hcp Cu (P63/mmc), started as P-3m1; rev-vdW-DF2 (remark: doubtful: it includes the strain energy of another functional's geometry); energy relative to hcp 0.010 meV per atom